Computed values

At the r²SCAN+rVV10 level, C16H24CaN6O10S4 (space group P-1) shows a CB effective mass m_e* at 8° from the a* direction of 10 m0 and an electron effective mass at 8° from the b axis of 13 m0. At the DFT-r2SCAN level, Ra₂LuPoO₆ (space group Fm3̄m, No. 225) shows an interband part of Im ε(ω) at a photon energy of 0.5 eV of 0.00, an interband part of Im ε(ω) at a photon energy of 0.75 eV of 0.00, an interband part of Im ε(ω) at a photon energy of 1 eV of 0.00, an interband part of Im ε(ω) at a photon energy of 1.25 eV of 0.00, an interband part of Im ε(ω) at a photon energy of 1.5 eV of 0.05 and an interband part of Im ε(ω) at a photon energy of 2 eV of 2.8. According to DFT-r2SCAN, Ni₅Ga₃ (space group Pbam, No. 55) has a plasma frequency of 3.23 eV, an rms band velocity at the Fermi level of 2.87 ×10⁵ m/s, an electrical resistivity times electron MFP of 15.5 ×10⁻¹⁶ Ω m², a plasma frequency along the direction where it is lowest of 3.07 eV, a largest principal value of ω_p of 3.35 eV and a resistivity–mean free path product along the best axis of 14.8 ×10⁻¹⁶ Ω m². At the DFT-r2SCAN level, Ca₆Ga₂O (space group P2₁/c, No. 14) shows a mean Bader charge on calcium atoms of 1.25 e, a mean Bader charge on gallium atoms of -2.70 e and a mean Bader charge on oxygen atoms of -1.59 e.